r²SCAN+U run on SrPuCl6 [R-3] finished: cell volume per atom = 31.2 Å3/atom
r²SCAN run on Pd8ZnSb2 [C2/m] finished: cell volume per atom = 16.3 Å3/atom
r²SCAN run on BiSnF7 [P2_1/c] finished: cell volume per atom = 15.5 Å3/atom
r²SCAN run on NbAl [P2_1/m] finished: cell volume per atom = 16.7 Å3/atom
r²SCAN+rVV10 run on Ba6SbS4 [Cmcm] finished: cell volume per atom = 36.1 Å3/atom
r²SCAN run on Pt3Zn5 [Cmmm] finished: cell volume per atom = 14.1 Å3/atom
r²SCAN+rVV10 run on C26H40P2 [P-1] finished: cell volume per atom = 8.6 Å3/atom
r²SCAN+rVV10 run on Tl2CuGeCl5 [Cmc2_1] finished: cell volume per atom = 25.7 Å3/atom
r²SCAN run on TiPd12Bi3 [P4/mmm] finished: cell volume per atom = 16.6 Å3/atom
r²SCAN run on LaNpO2Cl2 [P4mm] finished: cell volume per atom = 19.0 Å3/atom
r²SCAN+U run on RbNpSn2Br8 [P2/m] finished: cell volume per atom = 38.1 Å3/atom
r²SCAN run on NaMn5S8 [P1] finished: cell volume per atom = 19.3 Å3/atom
r²SCAN+rVV10 run on La8GeAs5 [I-4] finished: cell volume per atom = 27.9 Å3/atom
r²SCAN+rVV10 run on Y2InSe [Cmcm] finished: cell volume per atom = 25.7 Å3/atom
r²SCAN+U run on CsRb2NpF8 [I-4m2] finished: cell volume per atom = 20.1 Å3/atom
r²SCAN+rVV10 run on Cs3Sr2US6 [C2/m] finished: cell volume per atom = 31.2 Å3/atom